First-principles data

Within r2SCAN, for the best-conducting or the mean polarisation, YCoSi2 [Cmcm] is found to have an energy ħω_pl of the lowest plasma resonance (highest-conductivity or mean polarisation) of 17.26 eV.
SrGa3Ge [I4mm] was studied in r2SCAN, for the best-conducting or the mean polarisation, where its energy ħω_pl of the lowest plasma resonance (highest-conductivity or mean polarisation) equals 13.19 eV.
Within r2SCAN+rVV10, for the best-conducting or the mean polarisation, SrAc2Te2Se [Immm] is found to have an energy ħω_pl of the lowest plasma resonance (highest-conductivity or mean polarisation) of 1.89 eV.
TiReTc [P-3m1] was studied in r2SCAN, for the best-conducting or the mean polarisation (remark: above a zero of ε1 at 0.65 eV that is too damped to count), where its energy ħω_pl of the lowest plasma resonance (highest-conductivity or mean polarisation) equals 10.91 eV.
Within r2SCAN+rVV10, for the best-conducting or the mean polarisation, HfNb2Te2 [P4/mmm] (wavelength: 633, thickness: 10) is found to have an energy ħω_pl of the lowest plasma resonance (highest-conductivity or mean polarisation) of 19.74 eV.
TlNi2Se2 [I4/mmm] was studied in r2SCAN, for the best-conducting or the mean polarisation, where its energy ħω_pl of the lowest plasma resonance (highest-conductivity or mean polarisation) equals 8.48 eV.
Within r2SCAN, for the best-conducting or the mean polarisation, Ag4TeS7 [R3] is found to have an energy ħω_pl of the lowest plasma resonance (highest-conductivity or mean polarisation) of 1.85 eV.
Within r2SCAN+rVV10, for the best-conducting or the mean polarisation, CaInSe [P4/nmm] is found to have an energy ħω_pl of the lowest plasma resonance (highest-conductivity or mean polarisation) of 4.88 eV.